Simulation summary

crystal; symmetry; case; functional; remark; result
In7NSb6; R3m; -; r2SCAN meta-GGA; -; mean atomic volume 32 Å^3/atom
Cd3ZnSe2Te2; R3m; -; Stillinger-Weber (force field); -; mean atomic volume 29 Å^3/atom
ZnInAlSeTe3; P1; -; AK13; -; conduction-band effective mass 0.49 mₑ
ZrIr7; Fm-3m; +2% uniaxial deformation along [110], cell otherwise fixed; r2SCAN meta-GGA; -; "density of states within about 0.2 eV of the Fermi energy 0.723 states/eV per atom; strain energy per atom 10.67 meV per atom; σ (uniaxial, tension positive) 11.17 GPa"
PrBiSe3; Cmcm; -; DFT (PBEsol); -; formation enthalpy -1.1 eV atom⁻¹
Mo2AlC MAX phase; -; -; DFT (PBEsol); -; formation enthalpy -0.2 eV atom⁻¹
La2Rh4FeBi3; P-4m2; -; r2SCAN meta-GGA; not the ground state; net magnetic moment μ 0.3 Bohr magnetons per atom
CrIr5; P-62m; -; vdW-DF3-opt1; -; density of states within about 0.2 eV of the Fermi energy 0.846 states/eV per atom